Cu$_2$PbSrO$_4$ (space group I4mm, no. 107) was studied in HSE, where its calculated energy band gap equals 0.77 eV.
Pa$_2$SiO$_7$ (space group I222, no. 23) was studied in r²SCAN, where its E$_{form}$ equals -3.12 eV/atom.
Within r²SCAN, PdCu$_2$Ba$_2$O$_5$ (space group Cmmm, no. 65) is found to have a volume per atom of 15.6 Å³/atom.
Within r2SCAN+U, Ni$_2$NaTeO$_6$ (space group C2, no. 5) is found to have a mass per unit volume of 4.66 g cm⁻³ and an energy relative to competing phases of 36 meV/atom.
thallium calcium bromide (space group Pnma, no. 62) was studied in r2SCAN+rVV10, where its total magnetic moment per atom equals 0.00 Bohr magnetons per atom.
Within r2SCAN+U, Ni$_9$O$_8$F$_2$ (space group C2/m, no. 12) is found to have a calculated min. direct gap of 3.22 eV.
Within GGA-PBE, KFeCr2Te3 (space group P21/m) is found to have a mass per unit volume of 5.46 g cm⁻³ and a cohesive energy of 3.38 eV/atom.
Pd$_2$NiRb$_3$F$_9$ (space group P-3m1, no. 164) was studied in PBE+U, where its volume per atom equals 15.8 Å³/atom.
PbPdLa (space group P-62m, no. 189) was studied in r²SCAN, where its G equals 35 GPa and its elastic modulus equals 93 GPa.
K3VSe4 (space group Pnma) was studied in r2SCAN+rVV10, where its G equals 9 GPa and its elastic modulus equals 24 GPa.
CsCl-type HgLa (NM calculation) was studied in r²SCAN, where its bulk modulus B$_0$ equals 55 GPa.
Within r2SCAN+U, Cs2Co2O5 (space group Aea2) is found to have a mass per unit volume of 3.98 g cm⁻³.
Within r2SCAN+U, cobalt(III) fluoride (space group Ibam, no. 72) is found to have a mass per unit volume of 3.62 g cm⁻³ and an energy relative to competing phases of 13 meV/atom. Experimentally, CoF3 (phase not stated) has a density of 3.88 g/cm³ (hexagonal crystals).
Cs3Tl3Cr2Se6 (space group P-62m) was studied in GGA-PBE, where its largest site-resolved magnetic moment equals 2.69 Bohr magnetons, its μ_0M_s equals 0.00 T and its ferromagnetic stabilization energy relative to the lowest competing magnetic order equals -80 meV per magnetic atom.
FeBa$_2$SbO$_6$ (space group Cmmm, no. 65) (double counting: following, kelvin: 600) was studied in PBEsol+DMFT at 600 K, where its magnetic-ion share of the DMFT DOS at the gap edge where that share is smaller (0 if gapless or if a wide band sets the gap) equals 6 %.
CoFeSc (space group Imma, no. 74) was studied in r²SCAN, where its calculated energy band gap equals 0.00 eV.
Within HSE, TeI2 (space group P-3m1) is found to have a calculated min. direct gap of 1.90 eV.
rubidium perrhenate (space group I-42m, no. 121) was studied in r²SCAN, where its mass per unit volume equals 4.35 g cm⁻³ and its cohesive energy equals 5.28 eV/atom. Measurements on RbReO4 (H0_4, I41/a) find a density of 4.99 g/cm³.
Within HSE, cubic Li3Bi (space group Fm-3m) is found to have a calculated min. direct gap of 1.66 eV and a mass per unit volume of 5.16 g cm⁻³. When it is measured, the density is 5.03 g/cm³ (cubic, X-ray).
Within r²SCAN, Si$_2$CN (space group Pnnm, no. 58) is found to have a bulk modulus B$_0$ of 172 GPa.
Within the RPA on formation and cohesion (on PBEsol's orbitals), D019 MoRh3 (space group P63/mmc) is found to have a formation energy in the random phase approximation of -0.28 eV/atom and an E$_{coh}$ (RPA) of 5.94 eV/atom.
ThBaAt$_6$ (space group P2$_1$, no. 4) was studied in r²SCAN, where its volume per atom equals 51.8 Å³/atom.
Within DFT-LDA, MnSb2 (space group Pnnm) is found to have a mass per unit volume of 8.44 g cm⁻³ and a density of states at the Fermi level of 0.40 per eV per atom.
Within r²SCAN, AuLuLi$_2$Cl$_6$ (space group P-1, no. 2) is found to have a volume per atom of 26.1 Å³/atom.
Within r²SCAN, PtCs$_2$As$_2$ (space group Cmme, no. 67) is found to have a calculated energy band gap of 1.35 eV.
Within r²SCAN, EuB$_2$O$_3$F$_2$ (space group Pnc2, no. 30) is found to have an E$_{form}$ of -3.11 eV/atom.
Ti$_2$O$_3$Cl$_2$ (space group I2$_1$3, no. 199) was studied in r²SCAN, where its static relative permittivity equals 4.6.
Within r²SCAN, calcium fluoroberyllate (space group I4$_1$/a, no. 88) is found to have a volume per atom of 10.8 Å³/atom.
Within an optimally tuned hybrid (PBE-based), PaTlF$_6$ (space group R-3, no. 148) is found to have a tuned fraction of short-range exact exchange of 63.9 % and a spread Ω of the Wannier function used in the optimal tuning of 1.82 Å².
Within r2SCAN+rVV10, Sn$_2$B$_2$O$_3$Te$_2$ (space group P3, no. 143) (NM calculation) is found to have an E$_{form}$ of -1.47 eV/atom.
Within r²SCAN, Al$_2$Ir$_3$Si$_4$ (space group C2/m, no. 12) is found to have a volume per atom of 15.0 Å³/atom.
ordered Y$_2$SiBr$_{0.5}$Cl$_{1.5}$ (space group P3m1, no. 156) was studied in HSEsol, where its calculated energy band gap equals 0.24 eV.